DFT-r2SCAN predicts that GaN:Fe (8.33 cat%), layered hexagonal structure with the layers fixed flat (fully relaxed Ga44Fe4N48 supercell, one special quasi-random structure) (remark: the same calculation in HSE06 missed its lab check) has a calculated band gap E_g (counting any defect levels) of 1.2 eV. DFT-HSE06 gives wurtzite ZnO with Na on 8.33% of the cation sites and B on 8.33% of the cation sites (stress-free, one quasi-random Zn40Na4B4O48 cell) (remark: this method missed its lab check) a calculated band gap E_g (counting any defect levels) of 2.6 eV. HSE06 on r2SCAN+rVV10 geometries gives polar orthorhombic (Pca21) HfO2 with Sc on 12.5% of the cation sites and W on 6.25% of the cation sites (0 GPa, one Hf26Sc4W2O64 quasirandom supercell, spatially uniform +P to −P switching, cross-plane oxygen motion through Pbcm) a calculated band gap E_g (at the transition state) of 3.6 eV. HSE06 on r2SCAN+rVV10 geometries predicts that the zinc-blende phase of Al0.75Sc0.25N in which calcium substitutes for 2.08% of the cations and oxygen for 2.08% of the anions (fully relaxed Al35Sc12CaN47O supercell, one special quasi-random structure) (remark: this method missed its lab check) has a calculated band gap E_g (counting any defect levels) of 3.7 eV. HSE06 on r2SCAN+rVV10 geometries predicts that wurtzite AlN with Mg on 25% of the cation sites and Hf on 25% of the cation sites, with the dopants confined to every second basal plane (stress-free, Al24Mg12Hf12N48 cell) (remark: this method missed its lab check) has a calculated band gap E_g (counting any defect levels) of 2.4 eV. HSE06 on r2SCAN+rVV10 geometries gives polar orthorhombic (Pca21) Hf0.5Zr0.5O2 with N on 3.12% of the anion sites and F on 3.12% of the anion sites (stress-free, one quasi-random Hf16Zr16O60N2F2 cell, uniform polarization reversal with the polar and spacer layers swapping roles) a calculated band gap E_g (at the transition state) of 5.4 eV. HSE06 on r2SCAN+rVV10 geometries predicts that P42/nmc tetragonal ZrO2 containing 6.25% scandium and 6.25% vanadium on the metal sites (fully relaxed Zr28Sc2V2O64 supercell, one special quasi-random structure) (remark: not checked against measurements) has a calculated band gap E_g (counting any defect levels) of 4.0 eV. DFT-PBEsol gives ZnO:Ca (25 cat%), layered hexagonal structure with the layers fixed flat (ε_xx = ε_yy = 0% referred to the wurtzite phase's (0001) plane, one SQS realization, Zn36Ca12O48) (remark: the same calculation in HSE06 missed its lab check) a calculated band gap E_g (counting any defect levels) of 1.7 eV. DFT-r2SCAN predicts that tetragonal (P42/nmc) Hf0.5Zr0.5O2 with Ta on 12.5% of the cation sites and N on 6.25% of the anion sites (stress-free, one quasi-random Hf14Zr14Ta4O60N4 cell) (remark: not checked against measurements; the tetragonal cell is distorted, and is tetragonal only on average) has a calculated band gap E_g (counting any defect levels) of 3.8 eV. r2SCAN+rVV10 gives vacancy-compensated Sc-doped ZrO2 in the antipolar Pbca structure, 12.5% Sc on cation sites, 3.12% V_O on O sites (lattice-matched to the polar phase's (001) plane under 0% biaxial strain, own minimum-energy orientation, cation disorder from a single Zr28Sc4O62 SQS) (remark: not checked against measurements) a calculated band gap E_g (counting any defect levels) of 4.1 eV. HSE06 on r2SCAN+rVV10 geometries predicts that polar orthorhombic (Pca21) Hf0.5Zr0.5O2 with Sr on 6.25% of the cation sites and Ta on 12.5% of the cation sites (0 GPa, one Hf13Zr13Ta4Sr2O64 quasirandom supercell, spatially uniform +P to −P switching, cross-plane oxygen motion through Pbcm) has a calculated band gap E_g (at the transition state) of 4.8 eV. HSE06 on r2SCAN+rVV10 geometries gives tetragonal (P42/nmc) ZrO2 with Ge on 3.12% of the cation sites and Ce on 3.12% of the cation sites (stress-free, one quasi-random Zr30GeCeO64 cell) (remark: not checked against measurements) a calculated band gap E_g (counting any defect levels) of 4.2 eV. r2SCAN+rVV10 gives the polar Pca2₁ phase of Hf0.5Zr0.5O2 with 3.12 cat.% Sr and compensating vacancies on 1.56% of O sites (lattice-matched to the polar phase's (001) plane under +3% biaxial strain, own minimum-energy orientation, cation disorder from a single Zr16Hf15SrO63 SQS) (remark: not checked against measurements) a calculated band gap E_g (counting any defect levels) of 4.1 eV. DFT-PBEsol predicts that Al0.75Sc0.25N in the sodium chloride structure with Si occupying 4.17% of the cation positions and C occupying 4.17% of the anion positions (fully relaxed Al34Sc12Si2C2N46 supercell, one special quasi-random structure) (remark: the same calculation in HSE06 missed its lab check) has a calculated band gap E_g (counting any defect levels) of 1.4 eV. HSE06 on r2SCAN+rVV10 geometries gives Pca2₁ HfO2:N (3.12% anion-site substitution, 1.56% of O sites vacant for charge compensation) ((111) film at 0% biaxial strain, Hf32O61N2 cell, lowest unconstrained path found for polarization reversal in 32 formula units) a calculated band gap E_g (at the transition state) of 4.8 eV. HSE06 on r2SCAN+rVV10 geometries predicts that wurtzite-structure GaN containing 8.33 at.% lithium and 16.7 at.% hafnium relative to total cations (zero external stress, single Ga36Hf8Li4N48 SQS cell, lowest-lying free (unconstrained) switching path found, 48-f.u. cell) has a calculated band gap E_g (at the transition state) of 2.4 eV.